Calculated properties

DFT (r2SCAN) gives CsRbCdSiSe4 (Pca21) a net magnetic moment of 0.0 μB/atom.
r2SCAN+U gives tetragonal F6 In1 Mn1 Na1 (P42nm) (remark: the magnetic order is undecided) a net magnetic moment of 0.0 μB/atom.
r2SCAN+rVV10 gives cubic Cd1 Dy2 Te4 (Fd-3m) (remark: 4f moments left out) a net magnetic moment of 0.0 μB/atom.
DFT (r2SCAN) gives monoclinic ordered Cs0.5Rb0.5Bi (P21) a net magnetic moment of 0.0 μB/atom.
r2SCAN+rVV10 predicts that Rb3KTe4 (Pbam) has a net magnetic moment of 0.0 μB/atom.
DFT (r2SCAN) predicts that orthorhombic Ir1 P2 (Pbca) has a net magnetic moment of 0.0 μB/atom.
DFT (r2SCAN) predicts that tetragonal Ag1 Cu2 O12 Sr2 V3 (I41/a) (remark: the magnetic order is undecided) has a net magnetic moment of 0.0 μB/atom.
r2SCAN+rVV10 gives Cs2NaPt3RhTe6 (R-3m) a net magnetic moment of 0.0 μB/atom.